Si(001)/SiO2 interface, model 3, Si dangling bond (backed by three Si, a centre of the Pb family) with added O near the interface, 0.9 angstroms inside the silicon from interface 1 / HSE06 (remark: one site in one model; the passivant also bonds to other atoms; its rebonding leaves an atom further out short of a bond) / total spin moment in charge state -1: 0.00 Bohr magnetons / nearest-neighbor distance of the O atom, to Si, charge state -1: 1.641 angstrom / net atomic charge on the O atom from IAO population analysis, charge state -1: -0.89 e
a Si dangling bond (backed by three Si) with Al in place of the Si near the interface of SiO2 on Si0.75Ge0.25(001) strained to Si, 0.8 Å into the Si0.75Ge0.25 from interface 2 / HSE06 (remark: one site in one model) / total spin moment in charge state -1: 1 Bohr magnetons / nearest-neighbor distance of the Al atom, to Si, charge state -1: 2.409 angstrom / net atomic charge on the Al atom from IAO population analysis, charge state -1: 0.00 e / largest atomic Hirshfeld spin population, on Al, charge state -1: 0.32 Bohr magnetons
V_O with added H near the a-Al2O3/a-SiO2 interface, depth in a-Al2O3 = 2.6 Å, relative to interface 1 / HSE06 (remark: one site in one model) / total spin moment in charge state -1: 0.00 Bohr magnetons / nearest-neighbor distance of the H atom, to Al, charge state -1: 1.577 angstrom / net atomic charge on the H atom from IAO population analysis, charge state -1: -0.23 e
V_O with added H near the a-ZrO2/a-SiO2 interface, depth in a-ZrO2 = 0.3 Å, relative to interface 1 / HSE06 (remark: one site in one model; the passivant doesn't stay bonded at the defect) / total spin moment in charge state +2: 1 Bohr magnetons / nearest-neighbor distance of the H atom, to O, charge state +2: 0.976 angstrom / net atomic charge on the H atom from IAO population analysis, charge state +2: 0.39 e / largest atomic Hirshfeld spin population, on Zr, charge state +2: 0.38 Bohr magnetons
single oxygen vacancy near the interface between (100)-oriented orthorhombic HfO2 and the amorphous SiO2 beneath it, at a depth of 4.6 Å in amorphous SiO2 from interface 2, 2-fold coordinated by Si / HSE06 (remark: one site in one model) / total spin moment in charge state 0: 0.00 Bohr magnetons / closest Si–Si distance across the vacancy at charge 0: 2.45 angstrom
(Si_MoV_S) pair in suspended monolayer 2H-MoS2 / HSE06 (remark: such sites, shapes and spins missed their lab check) / total magnetic moment (spin only) in charge state +1: 1 Bohr magnetons / distance from Si to the nearest S atom, charge state q = +1: 2.19 angstrom / Bader charge of Si for the defect in charge state +1: 2.28 e / total magnetic moment (spin only) in charge state 0: 0.0 Bohr magnetons / distance from Si to the nearest S atom, charge state q = 0: 2.22 angstrom / Bader charge of Si for the defect in charge state 0: 2.34 e
missing arsenic atom near the interface of In0.5Al0.5As coherently grown on In0.5Ga0.5As(001), 0.7 Å into the In0.5Ga0.5As from interface 1, at a site bonded to 1 Al + 1 Ga + 2 In / HSE06 (remark: one site in one model) / total spin moment in charge state +3: 0.00 Bohr magnetons / closest In–In distance across the vacancy at charge +3: 4.99 angstrom
gallium vacancy near the interface of Al2SiO5 with the (0001) surface of GaN, 0.8 Å into the GaN from interface 1 (Ga-face (0001) GaN against Al2SiO5), site bonded to 3 N + 1 O / HSE06 (remark: one site in one model) / total spin moment in charge state -3: 0.00 Bohr magnetons / closest O···N approach across the vacancy at charge state -3: 3.21 angstrom